First-principles data

Compound  Space group  System  lab value  Functional  Remark  Result
V6CrSi (210)  No. 200  -  -  DFT-r2SCAN  -  surface energy 2.6 J/m²
Zn3BeSe4  No. 215  Fe at the Zn position  -  the study of a defect (r2SCAN, against HSE06's band edges)  -  defect's formation energy in mid-gap, under the growth that favours it 0.32 eV
Mg2Ag5Sn  No. 55  S interstitial  -  DFT-r2SCAN  sensitive to the k-mesh  binding energy of one added S atom -0.10 eV
Cs8Hg7MnH8F48  Cm  (021) surface  -  DFT-r2SCAN  perhaps lowered by a distortion  surface energy 0.2 J/m²
PrSi  Pnma  -  density 5.837 g/cm³ (X-ray)  DFT-r2SCAN  -  density 5.66 g/cm³; energy above competing phases -38 meV/atom; states at Fermi level 0.66 per eV per atom
Rh6AgGa5  Cmmm  (010) surface  -  RPBE  -  adsorption energy of O by RPBE 0.909 eV; adsorption energy of OOH by RPBE 3.63 eV; adsorption energy of O less that of OOH by RPBE -2.72 eV
GdMnAl4  No. 51  -  -  DFT-r2SCAN  -  largest atomic moment 7.18 μB; magnetisation 0.58 T; size of the spin polarisation at Fermi level 69 %; lead of parallel spins over the best other order -67 meV per magnetic atom
BaIn4Se7  No. 31  -  -  r2SCAN+rVV10  -  shear modulus 8 GPa; Young's modulus 23 GPa
Lu2Mn3Sb3O14  C2/m  -  -  r2SCAN+U  -  volume 12 Å³ per atom
Hg2CdS3  Cc  (33-1) surface  -  r2SCAN+rVV10  -  surface energy 0.4 J/m²
Zr3O3N2  Cmcm  -  -  DFT-HSE06  -  calculated band gap 4.1 eV
Ca3SbN  Pm-3m  -  -  an optimally tuned hybrid (PBE-based, with a spin-orbit correction)  -  calculated excess of the least direct gap over the band gap, by the optimally tuned hybrid 0.00 eV